DFT results

Calculations on La4AgZn2Al (R-3m) with mBEEF (remark: doubtful: it includes the strain energy of another functional's geometry) yield an energy of formation of -0.3 eV per atom.